Computed values

Calculations on ZrCu<sub>5</sub> [P6/mmm] with GGA-PBEsol yield a theoretical band gap of 0.00 eV.
With DFT-LDA, we obtain for HgPbTeSe [Pmm2] (remark: doubtful: it includes the strain energy of another functional's geometry) an enthalpy of mixing ΔH<sub>mix</sub> from the P-4m2 end members HgPbSe<sub>2</sub> and HgPbTe<sub>2</sub> of -0.742 meV atom⁻¹.
With HSE, we obtain for L10 AuCu [P4/mmm] (+2% uniaxial strain along [100]) a theoretical band gap of 0.00 eV.
With optPBE-vdW, we obtain for Ba3Cr2S6 [I4/mmm] a theoretical band gap of 0.00 eV.
With r²SCAN, we obtain for ZrSi<sub>4</sub>C<sub>5</sub> [P3m1] a lowest ω<sub>opt</sub>(Γ) (< 0 if imaginary) of 29.91 cm⁻¹.
With HSE, we obtain for Li<sub>4</sub>HfPtO<sub>6</sub> [C2] an enthalpy of mixing ΔH<sub>mix</sub> from the C2/m end members Li<sub>2</sub>PtO<sub>3</sub> and Li<sub>2</sub>HfO<sub>3</sub> of 1.527 meV atom⁻¹.
With HSE12s, we obtain for Pt<sub>2</sub>CuZn [Cmmm] a theoretical band gap of 0.00 eV.
With GGA-PBEsol, we obtain for Cd<sub>2</sub>InAl<sub>3</sub>O<sub>8</sub> [R-3m] a formation enthalpy of -2.24 eV per atom.
Calculations on MgCd<sub>3</sub>SeTe<sub>3</sub> [Pm] with r²SCAN yield an atomic volume of 33.1 A^3/atom.
Calculations on Ca2Mn3AgGe4 [C222] with r²SCAN yield a mean bond length at the Mn site for 4-fold coordination of 2.564 angstrom.
With GGA-PBEsol, we obtain for AuIn<sub>2</sub> [Fm-3m] (uniaxial strain ∥ [111]: -0.8%) an average DOS within approximately ±0.2 eV of the Fermi level of 0.343 states/eV per atom, a mean Fermi speed of 11.58 10⁵ m/s, an E<sub>strain</sub> of 0.165 meV atom⁻¹ and a uniaxial stress (+ tensile, − compressive) of -0.411 GPa.
With r²SCAN, we obtain for CaYIr4 [F-43m] (+3% biaxial strain in the (001) plane, other dimensions held) an average DOS within approximately ±0.2 eV of the Fermi level of 0.889 states/eV per atom, an E<sub>strain</sub> of 39.91 meV atom⁻¹ and an average in-plane stress (tensile positive) of 11.11 GPa.
With HSE, we obtain for ZnAlBO<sub>4</sub> [I-4] ((001) plane strained biaxially by +1.6%) a theoretical minimum direct energy gap of 6.191 eV.
Calculations on Ga3B4P7 [I-4m2] (-1% biaxial strain in the (100) plane) with HSE yield an atomic volume of 14.8 A^3/atom.
With BEEF-vdW, we obtain for TiTaCSe<sub>2</sub> [P3m1] an atomic volume of 17.8 A^3/atom.
With HSE, we obtain for LaBiSc2O6 [R3] (remark: without LO-TO splitting) a maximum zone-center phonon frequency (no LO-TO splitting) of 684 cm⁻¹.
Calculations on A15 Mo<sub>3</sub>Pt [Pm-3n] with r2SCAN-L yield a formation enthalpy of -0.07 eV per atom.
Calculations on Lu<sub>4</sub>Si<sub>3</sub>GeS<sub>4</sub> [I-42m] with r²SCAN yield an atomic volume of 19.1 A^3/atom.
Calculations on CsReCl<sub>6</sub> [R-3] with r²SCAN yield an a of 9.442 angstrom, a lattice constant c of 8.922 angstrom, a calculated density of 3.846 g/cm3 and a mean distance to the closest neighbouring atom of 2.486 angstrom.
Calculations on monoclinic ordered K₀.₅Rb₁.₅ZnSe₂ [Cm, no. 8] with r2SCAN+D3(BJ) yield a CBM effective mass of 0.25 m_e.
Calculations on BaSrF<sub>2</sub> [R-3m] ((0001) plane strained biaxially by -1.5%) with HSE12s yield an average DOS within approximately ±0.2 eV of the Fermi level of 0.211 states/eV per atom, a mean Fermi speed of 2.742 10⁵ m/s, an E<sub>strain</sub> of 2.953 meV atom⁻¹ and an average in-plane stress (tensile positive) of -1.126 GPa.
Calculations on V5Al [P4/mmm] with PET-OMat-S (machine-learned potential) yield a bulk modulus of 157 GPa.
With r²SCAN, we obtain for Mg2Hg2S3Se [R3m] (-1% biaxial strain in the (11-20) plane) an E<sub>strain</sub> of 1.293 meV atom⁻¹ and an average in-plane stress (tensile positive) of -0.823 GPa.
Calculations on AgCd<sub>2</sub>AlTe<sub>4</sub> [I-42m] (at 4.5 GPa) with HSE yield a theoretical band gap of 2.09 eV.